Simulation summary

We ran MACE-MPA-0 (machine-learned potential) on Sb(Te) (next to 3 Ti) in a sheet of PtTiSe2Te2 (substitution level 1/8) and found that its substitution energy E_sub is 1.08 eV.